Calculated properties

[DFT (PBEsol)] CoCu in No. 187, (112̄0) surface, 6.1 Å thin film: average nearest-neighbor distance ⟨dNN⟩ = 2.359 Å, film thickness measured between the outermost atomic centers = 4.917 Å, minimum atomic pair distance r_min = 2.287 Å
[DFT (PBE)] Mg3Au in P63/mmc, (0001) surface, 12.8 Å film: average nearest-neighbor distance ⟨dNN⟩ = 2.771 Å, film thickness measured between the outermost atomic centers = 11.29 Å, minimum atomic pair distance r_min = 2.717 Å
[r2SCAN meta-GGA] half-Heusler ZrCoBi, (110) surface, 8.8 Å thin film: average nearest-neighbor distance ⟨dNN⟩ = 2.534 Å, film thickness measured between the outermost atomic centers = 7.101 Å, minimum atomic pair distance r_min = 2.382 Å
[PBE+D3(BJ)] BiSbSTe₂ in No. 160, 2D slab, 2L: average nearest-neighbor distance ⟨dNN⟩ = 2.963 Å, distance between the outermost atomic planes = 16.70 Å, average spacing between adjacent layers = 9.760 Å
[DFT (PBE)] Al2NP in P3m1, (11-20) surface, 10.5 Å film: average nearest-neighbor distance ⟨dNN⟩ = 1.989 Å, film thickness measured between the outermost atomic centers = 9.914 Å, minimum atomic pair distance r_min = 1.816 Å
[DFT (PBEsol)] OsSe2 in Pa-3, (001) surface, 8.9 Å film: average nearest-neighbor distance ⟨dNN⟩ = 2.397 Å, film thickness measured between the outermost atomic centers = 7.376 Å, minimum atomic pair distance r_min = 2.341 Å
[DFT (PBEsol)] Ge2Sb2Te5 in Cm, (010) surface, 6.0 Å film: average nearest-neighbor distance ⟨dNN⟩ = 2.729 Å, film thickness measured between the outermost atomic centers = 3.596 Å, minimum atomic pair distance r_min = 2.678 Å
[DFT-LDA] galena (PbS), (001) surface, 11.7 Å thin film: average nearest-neighbor distance ⟨dNN⟩ = 2.717 Å, film thickness measured between the outermost atomic centers = 8.665 Å, minimum atomic pair distance r_min = 2.709 Å